Computed values

triclinic CuGeF6 (space group #2) / HSE / formation energy per atom: -2.3 eV per atom
Mg4Pt2GaGe (space group P-6m2) / r²SCAN / lattice constant a: 4.366 Å / unit-cell edge length c: 8.525 Å / ρ_calc: 7.432 g/cm3 / mean nearest-neighbour distance: 2.662 Å
monoclinic MnAg10 (space group #12), on the lattice of MnPd10 / GGA-PBEsol / DOS within ~0.4 eV of EF: 0.296 states/eV per atom / spin polarisation of the electronic states near the Fermi level: -15.49 % / largest atomic spin magnetic moment: 3.718 Bohr magnetons
trigonal SnPt2S2Se4 (space group #156), +1.2% uniaxial strain along [1-100] / r2SCAN+D3(BJ) / lattice constant a: 3.730 Å / unit-cell edge length c: 16.45 Å / ρ_calc: 7.503 g/cm3 / mean nearest-neighbour distance: 2.526 Å / minimum first-shell distance around Sn: 2.589 Å / longest Sn–neighbour distance in the first coordination sphere: 2.687 Å